Simulation summary

Task: estimate the SCAN result for ordered Hf0.5Ti0.5N (#187).
Answer: energy of formation -1.87 eV per atom

Task: estimate the PET-MAD-S 1.6+D3(BJ) (machine-learned potential) result for BiClCuSb (#156).
Answer: energy of formation -0.22 eV per atom

Task: estimate the GGA-PBEsol result for TaW3 (#65).
Answer: energy of formation -0.06 eV per atom

Q: What does GGA-PBE give for FeNi2Ru (#225) (remark: not the ground state; doubtful)?
A: The energy of formation is 0.26 eV per atom.

Task: estimate the PET-MAD-S 1.6 (machine-learned potential) result for Hf3N7Zr4 (#71).
Answer: energy of formation -1.96 eV per atom

Q: What does LDA give for GeNi3PtSi3 (#6) (remark: doubtful: it includes the strain energy of another functional's geometry)?
A: The energy of formation is -0.54 eV per atom.

Task: estimate the GGA-PBE result for CuLa2O6Sn (#148).
Answer: energy of formation -2.29 eV per atom

Q: What does GGA-PBEsol give for ordered BeS0.8Se0.2 (#119)?
A: The energy of formation is -1.03 eV per atom.

Q: What does GGA-PBEsol give for GaBP2 (P3m1)?
A: The energy of formation is -0.15 eV per atom.

Q: What does r²SCAN give for Ag2CuPd3Sn2 (#25)?
A: The energy of formation is -0.22 eV per atom.

Q: What does WC give for Ba2O9SrTi3 (#6) (remark: doubtful: it includes the strain energy of another functional's geometry)?
A: The energy of formation is -3.40 eV per atom.

Task: estimate the GGA-PBEsol result for GeHf2O3 (#187).
Answer: energy of formation -2.10 eV per atom

Q: What does GGA-PBEsol give for AuLiO2 (#15) (remark: doubtful: it includes the strain energy of another functional's geometry)?
A: The energy of formation is -0.82 eV per atom.

Q: What does GGA-PBEsol give for CdPbTe2 (#166)?
A: The energy of formation is -0.31 eV per atom.

Task: estimate the SCAN result for C2HfSi (#160).
Answer: energy of formation -0.12 eV per atom

Task: estimate the GGA-PBEsol result for CoNiO4Pd2 (#10).
Answer: energy of formation -0.84 eV per atom